[DFT-PBEsol] Ca3H2I4 (100) surface in I4/mmm, 8.9 Å thick: valence band maximum below the vacuum level = 6.23 eV
[DFT-PBE] BiSb3Te4Se2, 2D sheet (remark: doubtful): valence band maximum below the vacuum level = 5.13 eV
[DFT (LDA)] diamond-cubic Ge (111) surface in Fd-3m, 16.3 Å film with H-terminated surfaces: valence band maximum below the vacuum level = 4.46 eV
[DFT-PBE] hexagonal La2O2S in P-3m1, (11-20) surface, 6.1 Å film: valence band maximum below the vacuum level = 4.00 eV
[DFT-PBE] Ga2NP (11-20) surface in P3m1, 3.6 Å thick: valence band maximum below the vacuum level = 5.43 eV
[DFT-PBEsol] BeGeAs2 (11-20) surface in P3m1, 9.5 Å thick: valence band maximum below the vacuum level = 5.14 eV
[DFT-PBE] Sn3S2Se4 in C2/m, sheet, 2 layers: valence band maximum below the vacuum level = 5.77 eV
[DFT-PBEsol] ZrTiO4 in C2/m, (001) surface, 19.4 Å film: valence band maximum below the vacuum level = 8.29 eV